Simulation summary

Task: estimate the PBE result for SiGe [P$\bar{6}$m2, hexagonal] (-0.8% uniaxial deformation along [11$\bar{2}$0]).
Answer: strain energy E$_{s}$ 0.643 meV/atom and σ$_{uniaxial}$ (tensile > 0) -1.177 GPa

Q: What does PBE+D3(BJ) give for WMoS2Se2 [P-6m2] (+3% biaxial strain in the (0001) plane) (remark: without LO-TO splitting)?
A: The top zone-centre optical mode is 439 1/cm.

Task: estimate the Stillinger-Weber (force field) result for Hg$_{3}$STe$_{2}$ [P3m1, trigonal] (-0.75% uniaxial deformation along [0001]) (remark: without LO-TO splitting).
Answer: top zone-centre optical mode 321 1/cm

Task: estimate the HSE06@PBE result for RbNaGeF$_{6}$ [P3m1, trigonal].
Answer: theoretical smallest direct gap 7.971 eV

Task: estimate the PBE result for Hf$_{3}$N$_{2}$O$_{3}$ [Cmcm, orthorhombic] (+1.5% uniaxial deformation along [001]).
Answer: hole effective mass m$_{h}$* harmonically averaged over directions 0.932 m_e, strain energy E$_{s}$ 2.362 meV/atom and σ$_{uniaxial}$ (tensile > 0) 3.706 GPa

Task: estimate the PBE result for a 2D slab of HfZrO$_{3}$Te (remark: doubtful).
Answer: electron affinity (EA) 4.15 eV

Q: What does r2SCAN give for PbSiGe$_{2}$ [Ima2, orthorhombic] (ordered C2 structure) (remark: doubtful: it includes the strain energy of another functional's geometry)?
A: The E$_{f}$ is 0.22 eV per atom.

Task: estimate the r2SCAN result for TaNbMo$_{2}$Al$_{12}$ [Pmmm, orthorhombic].
Answer: length of lattice vector a 3.791 Å, unit-cell parameter b 7.660 Å, c 8.412 Å, density ρ 5.368 g/cm3, average nearest-neighbour interatomic distance 2.684 Å and shortest Mo–neighbor distance in the first coordination shell 2.632 Å